First-principles data

monoclinic Ti6CN5 (space group C2/m, no. 12), (10-1) face
functional: r2SCAN meta-GGA
E_surf: 1.58 J/m²

monoclinic YWN3 (space group C2/c, no. 15), (22-1) face
functional: r2SCAN meta-GGA
remark: perhaps lowered by a distortion
E_surf: 1.31 J/m²

Ga3N2O2F11 (space group P21/c), (001) surface
functional: r2SCAN+rVV10
E_surf: 0.46 J/m²

monoclinic Co3Ni2Pt3Cu (space group C2, no. 5), (20-1) face
functional: r2SCAN meta-GGA
E_surf: 1.81 J/m²

trigonal Fe8Co3Ni (space group P-3m1, no. 164), (10-11) face
functional: r2SCAN meta-GGA
E_surf: 2.70 J/m²

tetragonal Mn3Ni2Zn (space group P4/mmm, no. 123), (103) face
functional: r2SCAN meta-GGA
E_surf: 1.74 J/m²

tetragonal Cu2Be9SnTe12 (space group P-42m, no. 111), (103) face
functional: r2SCAN meta-GGA
E_surf: 0.79 J/m²

rhombohedral Y2SbTe4 (space group R-3m, no. 166), (10-14) face
functional: r2SCAN+rVV10
remark: perhaps lowered by a distortion
E_surf: 0.14 J/m²